* Ga1 La1 Te2 (No. 166): r2SCAN+rVV10 electron effective mass 0.53 electron masses
* Co2 Pt1 S4 (No. 227): r2SCAN meta-GGA shear modulus 34.0 GPa, Young's modulus 94.4 GPa, Poisson ratio 0.39, density 6.82 g/cm³, hydrostatic bulk modulus 143 GPa, universal anisotropy index 0.77
* Br6 Cs1 Li1 Pu1 (No. 163): r2SCAN+rVV10 shifted to the HSE06 gap refractive index at 589 nm (across c) 1.91, refractive index at 589 nm (along c) 1.83
* Bi1 Cl2 F1 (No. 71): r2SCAN+rVV10 energy above hull 67 meV/atom, cohesive energy 3.16 eV/atom, density 4.91 g/cm³, formation energy with spin-orbit coupling -1.519 eV/atom
* Ir1 Ru3 Y2 (No. 166): r2SCAN meta-GGA states at the Fermi level 0.77 per eV per atom
* B1 Br2 C9 Cl5 F2 N2 (No. 2): r2SCAN with spin–orbit coupling valence spin splitting 0.00 meV, valence spin splitting coefficient α 0.00 eV Å, conduction spin splitting 0.00 meV, conduction spin splitting coefficient α 0.00 eV Å
* Fe4 V3 Zn1 (No. 166): r2SCAN meta-GGA Curie temperature 1330 K, mean field temperature 1880 K, Curie Weiss temperature -2900 K, magnon bandwidth 859 meV
* Bi3Ru3O11 (Pn-3): r2SCAN meta-GGA mean Bader basin volume (Bi) 16.8 Å³, mean Bader basin volume (Ru) 10.1 Å³, mean Bader basin volume (O) 11.0 Å³